Simulation summary

PdRhNiHf in Pmmm, orthorhombic by r2SCAN → absolute value of the nuclear quadrupole coupling constant of palladium 104 MHz, max. NQR freq. (Pd) 28.3 MHz
MoCr2MnO8 in Cmmm, orthorhombic by r²SCAN+U → absolute value of the nuclear quadrupole coupling constant of chromium 11.1 MHz, max. NQR freq. (Cr) 5.79 MHz, main component Vzz of the EFG tensor at Mo -7.05 ×10²¹ V/m², quadrupole asymmetry parameter for molybdenum 0.11, absolute value of the nuclear quadrupole coupling constant of molybdenum 3.75 MHz, max. NQR freq. (Mo) 1.12 MHz
AlPd2Ce in Pnma, orthorhombic by r2SCAN → absolute value of the nuclear quadrupole coupling constant of aluminum 7.28 MHz, max. NQR freq. (Al) 2.18 MHz
Cs2Se3S2 in C2/m, monoclinic by r²SCAN+rVV10 → absolute value of the nuclear quadrupole coupling constant of sulfur 40.3 MHz, max. NQR freq. (S) 20.6 MHz
Pd6BaAs2 in P4/mmm, tetragonal by r2SCAN → absolute value of the nuclear quadrupole coupling constant of arsenic 10.1 MHz, max. NQR freq. (As) 5.05 MHz
AlCl3·6H2O in R-3c, rhombohedral by r²SCAN+rVV10 → absolute value of the nuclear quadrupole coupling constant of oxygen 9.10 MHz, max. NQR freq. (O) 2.61 MHz, main component Vzz of the EFG tensor at Cl -4.55 ×10²¹ V/m², quadrupole asymmetry parameter for chlorine 0.50, absolute value of the nuclear quadrupole coupling constant of chlorine 9.00 MHz, max. NQR freq. (Cl) 4.68 MHz
Bi4Ag3Y3 in I-43d, cubic by r²SCAN+rVV10 → absolute value of the nuclear quadrupole coupling constant of bismuth 329 MHz, max. NQR freq. (Bi) 54.8 MHz
Hg2BiLiS4 in I-42m, tetragonal by r²SCAN+rVV10 → absolute value of the nuclear quadrupole coupling constant of bismuth 19.4 MHz, max. NQR freq. (Bi) 3.23 MHz, main component Vzz of the EFG tensor at S -6.68 ×10²¹ V/m², quadrupole asymmetry parameter for sulfur 0.21, absolute value of the nuclear quadrupole coupling constant of sulfur 11.2 MHz, max. NQR freq. (S) 5.64 MHz